First-principles data

Zr5FePt2 (Pbam, #55), (100) slab, 3.6-Å-thick slab
functional: DFT-r2SCAN
density of states within about 0.2 eV of the Fermi energy: 0.736 states/eV per atom

Ta5W4Ru, thin film exposing the (110) face, ~9 Å thick, outermost Ru replaced by Ni
functional: DFT-r2SCAN
density of states within about 0.2 eV of the Fermi energy: 0.768 states/eV per atom

NaO3 (Imm2, #44), (100) slab, 9.3-Å-thick slab
functional: HISS
remark: doubtful: the cells may differ in a second way, such as a distortion that only some of them made, so their differences needn't come from the stated change
density of states within about 0.2 eV of the Fermi energy: 0.429 states/eV per atom

Zr3Rh2NiGa3 (P-62m), (10-10) surface, 18.5 Å film
functional: DFT-PBEsol
density of states within about 0.2 eV of the Fermi energy: 0.641 states/eV per atom

CoCu3 (P-6m2, #187), (11-20) slab, 7.5-Å-thick slab
functional: DFT-HSE06
density of states within about 0.2 eV of the Fermi energy: 0.272 states/eV per atom
largest single-site spin moment (m_max): 2.146 Bohr magnetons

HfGe2 (P6_222, #180)
functional: DFT-r2SCAN
density of states within about 0.2 eV of the Fermi energy: 0.340 states/eV per atom

MgPdGa, thin film exposing the (10-10) face, around 8 Å in thickness, indices relative to the ordered structure's axes, outermost Ga exchanged for Y
functional: HISS
density of states within about 0.2 eV of the Fermi energy: 0.396 states/eV per atom

Ba3Ge4 (Immm, #71), (010) slab, 10.0-Å-thick slab
functional: DFT-PBEsol
density of states within about 0.2 eV of the Fermi energy: 0.560 states/eV per atom